crystal; theory; BTE-calculated LTC along the a axis at room temperature using r2SCAN [W m⁻¹ K⁻¹]; phonon thermal conductivity along b at room temperature from r²SCAN Boltzmann transport calculations [W m⁻¹ K⁻¹]; r2SCAN BTE lattice thermal conductivity along c at room temperature [W m⁻¹ K⁻¹]; r2SCAN BTE mean free path Λ_50 at 50% thermal conductivity accumulation at room temperature [nm]; direction-averaged phonon thermal conductivity of the isotopically pure crystal at room temperature from the Boltzmann transport equation with r2SCAN [W m⁻¹ K⁻¹]; fractional four-phonon contribution to the inverse lifetime of heat-carrying phonons at room temperature from Boltzmann transport theory at the r2SCAN level [%]
orthorhombic antiperovskite OSiSr3; DFT-r2SCAN; 2.59; 2.75; 2.67; 7.8; 2.69; 13.0